Computed values

| Compound | System | Functional | Remark | VIE [eV] | Ionization energy (adiabatic) [eV] | AEA [eV] | E(neutral) − E(anion) at the anion's equilibrium geometry [eV] |
|---|---|---|---|---|---|---|---|
| gaseous Zr(GeH3)(NMe2)3 | name: tris(dimethylamido)(germyl)zirconium | B2GP-PLYP-D3(BJ)//ωB97X-D3(BJ) | not checked against measurements | 7.87 | 7.20 | -0.01 | 0.49 |